Simulation summary

compound; symmetry; system; theory; volume [Å³ per atom]
Nb1 Ru3 V1 W1; #99; +1.6% biaxial strain in the (001) plane; DFT-PBEsol; 14.6
Bi2 N2 O1 S1 Th4; #21; -; MACE-MPA-0 (machine-learned potential); 23.1
perovskite LaLuO3; -; -1.2% biaxial strain in the (100) plane; SevenNet-0 (machine-learned potential); 14.5
C7H4F2Se; P21/m; at 1 GPa; HSE06+D3; 12.6